First-principles data

| formula | method | remark | dissociation energy at 0 K [eV] |
|---|---|---|---|
| gas-phase dissociation SiF(OMe)⁻ → SiF + OCH3⁻ | ωB97M-V//ωB97X-D3(BJ) | not checked against measurements; the ion is at best metastable | 3.41 |